DFT results

At the ωB97X-D3(BJ) level, gaseous ScCl3(thf) (name: trichloro(tetrahydrofuran)scandium) shows a largest Cl-Sc-O angle of 103 degrees.